DFT results

## amorphous InGaZnO4 of low density (4.75 g/cm³), O atom (bonded to 1 In, 1 Ga and 1 Zn at 1.81 to 2.08 Å), defect-free, quenched sample 1
r²SCAN with semicore states results
remark: such values missed their lab check; a learned potential made the glass
NQCC C_Q for ¹⁷O: -4.26 MHz